Simulation summary

crystal & symmetry & functional & result \\
\hline
Ti-Ni-Ru compound Ti$_{2}$NiRu & P4/mmm & DFT (r2SCAN) & plasma energy 3.49 eV; v$_{F}$,rms 3.49 ×10⁵ m/s; product of electrical resistivity ρ and carrier mean free path λ 15.3 ×10⁻¹⁶ Ω m²; smallest intraband plasma frequency 3.35 eV; largest principal value of ω$_{p}$ 3.76 eV; product of bulk resistivity and mean free path (ρ$_{0λ}$) along the optimal axis 14.0 ×10⁻¹⁶ Ω m² \\
C4H6O6 & P-1 & r2SCAN+rVV10 & n-type DOS effective mass 7.1 mₑ; conduction band effective density of states N$_{c}$ at room temperature 4.8e+20 cm^-3; energy offset of the second conduction band from the first 0.40 eV; m$_{h}$ 5.8 mₑ; m$_{h}$* (DOS) 9.3 mₑ; hole effective density of states (Nv) at room temperature 7.1e+20 cm^-3 \\